First-principles data

## bare monoclinic HfO2(001), F atom (bonded to Mo, and to 2 Hf of the surface) of intact adsorbed MoF6, coverage 0.95 per nm²
HSE06 ΔSCF on r²SCAN+rVV10 geometries results
remark: its lab check passed, but had no case like this; the surface is metastable, as it has a lower form; partly dissociated, with a bond stretched by over 18%; at best metastable, as a reacted form is lower; a bond of the surface opens
core-level F 1s binding energy (from the vacuum level of the adsorbate-free surface, calibrated to one measured line): 691.01 eV